Calculated properties

compound & space group & functional & relative energy of the half-Heusler phase [meV atom⁻¹] \\
\hline
AcPtBi & Pnma, no. 62 & DFT (r2SCAN) & -7 \\
NaCdP & P6$_{3}$/mmc, no. 194 & DFT (r2SCAN) & -22 \\
LaPtP & P63/mmc & DFT (r2SCAN) & 466 \\
NiRhAs & P4/nmm, no. 129 & DFT (r2SCAN) & 86 \\